Calculated properties

1. substitutional O on the N site at the 180° domain wall lying in the (11-20) plane of wurtzite GaN, wall: armchair IDB, defect charge: +1, wall area per defect: 114 Å²: LDA on r²SCAN+rVV10 geometries (remark: not checked against measurements; uncorrected for its images' field, which can attract the wall) defect–wall interaction energy, with attraction counted as positive 0.170 eV, magnitude of ΔE between the domains on either side of the wall 0.000 eV
2. pre-reactive complex for the protonolysis reaction In(NH<sub>2</sub>)F<sub>2</sub> + NH<sub>3</sub> → In(NH<sub>2</sub>)<sub>2</sub>F + HF in the gas phase, in the singlet electronic state: ωB97M-V//ωB97X-D3(BJ) (remark: not checked against measurements) ΔH(298 K) relative to separated reactants -113.9 kJ/mol
3. hexagonal GaN, Ir<sub>Ga</sub>, energetically preferred configuration in each charge state: HSE06 (remark: a doubtful electronic state; not checked against measurements) Fermi level above E<sub>V</sub> at which the stable charge state changes between +1 and 0, for a hydrostatic volume change of -1.5% 1.953 eV, Fermi level above E<sub>V</sub> at which the stable charge state changes between +1 and 0, for a hydrostatic volume change of +1.5% 1.924 eV, CTL (+1/0) referenced to the valence band edge, +2% in-plane biaxial strain on (001) 1.787 eV, defect level E(+1/0) − E<sub>v</sub> in the most stable orientation, uniaxially stressed along [100] to -1% strain 1.930 eV, defect level E(+1/0) − E<sub>v</sub> in the most stable orientation, uniaxially stressed along [100] to +1% strain 1.927 eV
4. reaction Ni(Me-amd)2* + O* → Ni(Me-amd)* + CH3NC(CH3)(O)NCH3* on Ni(111), Me-amd: N,N'-dimethylacetamidinate: rev-vdW-DF2 (remark: this method puts whole depositions too far uphill) ΔE of reaction with adsorbates at infinite separation 1.55 eV
5. reaction of OH⁻(aq) with the low-k SiOCH model cluster Si(CH<sub>3</sub>)(OH)<sub>2</sub>-CH<sub>3</sub> that cleaves the Si–C bond, 3 additional explicit water molecules, 1 M etchant, associative mechanism: LC-ωPBE-D3(BJ)/SMD//B3LYP-D4 (remark: this method missed its lab check) ΔG of the reactant complex vs. separated reactants (25 °C) 2.7 kJ/mol, ΔG<sub>TS1</sub> relative to the sum of the isolated reactants (Si–O bond making, T = 25 °C) 73.8 kJ/mol, ΔG of the adduct intermediate with respect to the separate reactants at 25 °C 64.5 kJ/mol, G<sub>rel</sub>(TS2) at 25 °C (Si–C bond rupture and H transfer, separated reactants = 0) 151.5 kJ/mol, ΔG of the product complex vs. separated reactants (25 °C) -87.0 kJ/mol
6. process Hf(NH<sub>3</sub>)I<sub>4</sub>(a) → Hf(NH<sub>2</sub>)(HI)I<sub>3</sub>(a) at the Hf/N-terminated HfN(100) surface: rev-vdW-DF2 (remark: this method puts whole depositions too far uphill) ΔE of reaction with adsorbates at infinite separation 1.33 eV
7. non-crystalline In–Ga–Zn oxide with [In]:[Ga]:[Zn] = 10:1:1, In atom (bonded to 6 O at 2.08 to 2.44 Å), undefected host, quenched structure no. 7: r²SCAN (remark: such values missed their lab check, which had only other elements; a learned potential made the glass) ¹¹⁵In quadrupolar coupling constant C_Q -235 MHz, asymmetry η<sub>Q</sub> of the quadrupole coupling tensor 0.44
8. NO coadsorbed with EtCp on Mo(110) (EtCp preadsorbed at 2.3 nm⁻²), surface cell area 1.75 nm²: rev-vdW-DF2 minimum adsorbate–surface N–Mo distance 2.02 Å, minimum adsorbate–surface O–Mo distance 2.08 Å, internal N-O bond length of the adsorbate 1.39 Å
9. 2H-MoSe2 (P63/mmc) with F on 6.25% of the Se sites (2.0×10²¹ cm⁻³), bulk layered crystal, periodic array of neutral dopants, at the undoped r2SCAN+rVV10 lattice, site symmetry m, no spin-orbit coupling: TASK on r²SCAN+rVV10 geometries (remark: not checked against measurements; another form is close in energy, and other methods may prefer it) calculated lowest maj.-spin in-gap IB mean energy, E − E<sub>VBM</sub> 0.30 eV, calculated lower band edge of the lowest impurity band in the majority-spin channel inside the gap, above the valence-band top 0.18 eV, calculated E<sub>IB</sub>,top − E<sub>VBM</sub> for the lowest majority-spin in-gap impurity band 0.48 eV, fractional occupation of the lowest-energy majority-spin impurity band in the gap 100 %, F site-projected fraction of the lowest majority-channel impurity band in the gap 6 %, fluorine-neighbour weight of the lowest majority-spin impurity band in the gap 76 %
10. In adatom on clean wz-ZnO(10-10), single-adatom limit, unreacted on the surface: GGA-PBEsol (remark: the same calculation in r2SCAN+rVV10 missed its lab check) adatom binding energy E<sub>b</sub>, free-atom reference (positive = bound) 2.46 eV
11. HfO2 (Pca21), Al on Hf's site next to interstitial H, charge +1, spin 1/2, about C1 symmetry, nucleus: Hf with 7 O at 2.08 to 2.28 Å, 3.46 Å from the atom with the most spin: HSE06 (remark: a lower, rearranged state exists; the electron may be partly the host's own; the isotropic part lacks core polarization) Hf-177 isotropic HFCC -10.0 MHz, ¹⁷⁷Hf dipolar HFC A<sub>dip</sub> (A∥ = A<sub>iso</sub> + 2A_dip) -0.30 MHz
12. hydroxylated (-111) facet of m-ZrO<sub>2</sub> bearing 2.3 terminal and 2.3 bridging OH groups plus 2.3 adsorbed H<sub>2</sub>O per nm², surface O atom (bonded to H and Zr, and to Hf of the adsorbate; 0.1 Å below the adsorbate-free surface's top heavy atom; one of 2 alike) beside the adsorbed product of the step O-H* + Hf(NEtMe)4 → O-Hf(NEtMe)3* + HNEtMe, 0.75 nm⁻² coverage: r²SCAN+rVV10 (remark: the product may have lower forms) bond length d(O-H) 0.96 Å, bond length d(O-Zr) 2.15 Å, r(O_surf–Hf_ads) 2.14 Å